First-principles data

HSE06 gives a Ca–La defect pair ($\mathrm{Ca_{Hf}}$–$\mathrm{La_{Hf}}$) in monoclinic hafnium oxide [P2$_1$/c] (remark: the host may rearrange around Ca_Hf–La_Hf(0)) a total magnetisation (charge state 0) of 1 μ_B.